formula & symmetry & case & theory & remark & result \\
\hline
MoWNbTa & - & (110) film, about 9 Å thick, with copper in place of the outermost molybdenum & DFT (PBEsol) & - & work function 4.48 eV \\
Ta5Mo2 & R-3m & (0001) surface, 13.0 Å film & TM & doubtful: it includes the strain energy of another functional's geometry & E_surf 3.76 J/m^2 \\
Ca2PtNiN & P4/mmm & - & DFT (r2SCAN) & - & unit cell dimension a 4.968 Å; c lattice constant 3.504 Å \\
Zn₃MnTe₄ & P4̄2m & Bi-on-Te substitution, 1 out of 16 & hybrid DFT (HSE06) & - & computed width of the largest electronic gap close to EF 1.363 eV; computed gap between the highest occupied and lowest unoccupied levels 0.000 eV; net spin magnetisation per cell 1 μB; largest atomic spin magnetic moment 4.424 μB \\
Cu₂CaSrAs₂ & P3̄m1 & - & hybrid DFT (HSE06) & - & computed width of the largest electronic gap close to EF 0.537 eV; computed gap between the highest occupied and lowest unoccupied levels 0.537 eV \\
ZrGeO₄ & P4/nbm & - & rigid-ion Morse (force field) & - & elastic Debye temperature θD 604.2 K \\
Al₂ZnNi₂ & P3̄m1 & neutral missing Al atom, simulation box of 30 atoms & DFT-LDA & - & average DOS within approximately ±0.4 eV of the Fermi level 0.463 states/eV per atom \\
BiMgBaF & P4/nmm & (100) slab, 9.3 Å thick & DFT (PBEsol) & - & IP 3.21 eV \\
Cd2HfSnO6 & P21/c & - & hybrid DFT (HSE06) & - & computed band-gap energy 3.59 eV \\
Mn₉SiGe₂ & P3̄m1 & - & DFT (r2SCAN) & - & total magnetic moment per atom 2.31 μ_B/atom \\
orthorhombic NiYO₃ & - & - & DFT-LDA & - & total magnetic moment per atom 0.13 μ_B/atom \\
AlIn₂PSb₂ & I4̄m2 & (100) slab, 8.8 Å thick & hybrid DFT (HSE06) & - & computed band-gap energy 1.36 eV \\
NaO & Cmce & - & hybrid DFT (HSE06) & - & computed band-gap energy 4.36 eV \\
Ag3In & Pmmn & (001) surface, 5.1 Å film & TM & doubtful: it includes the strain energy of another functional's geometry & E_surf 1.03 J/m^2 \\
LaLiC₂O₆ & C2/c & Cl-on-O substitution (site 3 of 3), 1 out of 24 & DFT (r2SCAN) & - & net spin magnetisation per cell 1 μB; largest atomic spin magnetic moment 0.242 μB \\
Pd₇ScAs₂ & I4/mmm & - & hybrid DFT (HSE06) & - & computed band-gap energy 0.00 eV \\
W₂SSeTe₂ & P3m1 & neutral missing W atom (next to 3 S and 3 Se), vs. pure elements, 24 atoms/cell & DFT (r2SCAN) & doubtful: it includes the strain energy of another functional's geometry & ΔEf 4.91 eV \\
Sc₄Sr₃O₉ & R3 & Pb-on-Sc substitution (site 2 of 4), 1 out of 8 & DFT (r2SCAN) & - & energy of substitution 7.66 eV \\
ZnPtSr₂ & P2₁/m & - & r²SCAN+SOC & doubtful: it includes the strain energy of another functional's geometry & formation enthalpy -0.62 eV/atom \\
TaZrS₂Te₂ & P3m1 & vanadium-on-Ta substitution, 1 out of 4 & PBEsol+DMFT & - & largest lasting magnetic moment of any d shell in the paramagnetic regime 2.734 μB; maximum short-time (τ = 0) d-shell moment 2.988 μB \\
Ga₂CuPdCa & I4̄m2 & (100) slab, 4.2 Å thick & r²SCAN+SOC & - & work function 3.83 eV \\
Ti2NbRu3 & P4/mmm & Pd substituting for Ru (site 3 of 4), 4.17% Pd & DFT (r2SCAN) & - & unit cell dimension a 3.071 Å; c lattice constant 18.95 Å; change in average atomic volume 0.339 % \\
Zn₅CuHf₆ & C2/m & Ga-on-Zn substitution (site 1 of 3), 1 out of 10 & DFT (r2SCAN) & - & energy of substitution -0.64 eV \\
CdRaSbF & P4/nmm & Sn-on-Sb substitution, 1 out of 8 & rMS-RPBEl & doubtful: it includes the strain energy of another functional's geometry & energy of substitution 0.76 eV \\
SnCu₂Sc₂ & P4/mbm & (100) slab, 7.1 Å thick & hybrid DFT (HSE06) & doubtful & average DOS within approximately ±0.2 eV of the Fermi level 0.543 states/eV per atom \\
FePd3 & R-3m & (11-20) surface, 8.2 Å film & hybrid DFT (HSE06) & doubtful: the cells may be in different spin or electronic states, so their differences needn't come from the stated change & total magnetic moment per atom 1.04 μ_B/atom \\
ZrSn3S8 & Cm & - & r²SCAN+D3(BJ) & - & formation enthalpy -0.87 eV/atom \\
BaScAuTe3 & P21/m & - & PET-OMAD-S (machine-learned potential) & - & softest optical mode frequency at q = 0 (negative if unstable) 30.02 cm⁻¹ \\
KIBr2 & R-3m & Cl substituting for Br, 1 in 14 & DFT (r2SCAN) & - & energy of substitution -0.24 eV \\
LaSb₂O₄Br & P4/mmm & - & hybrid DFT (HSE06) & - & unit cell dimension a 3.861 Å; c lattice constant 9.228 Å; theoretical density 6.351 g cm⁻³; mean distance to the closest neighbouring atom 2.369 Å; mean interatomic distance between bromine and its 20 nearest neighbouring atoms 3.594 Å \\
Ga3Al2N2As3 & Cm & - & HSE12s & - & computed gap between the highest occupied and lowest unoccupied levels 0.000 eV \\
HgSnS₂ & P1̄ & (100) slab, 7.5 Å thick & DFT-LDA & doubtful: this method may have relaxed the cell to another structure than the given one & computed band-gap energy 0.68 eV \\